compound, symmetry, system, method, result
ScGa2AlO6, Cm, +1.5% biaxial strain in the (100) plane, GGA-PBE, strain energy 1.810 meV atom⁻¹; avg. in-plane stress (+ = tension) 1.388 GPa
LuAlLa2O6, Pm, -, vdW-DF-C09, effective mass of electrons 0.50 m0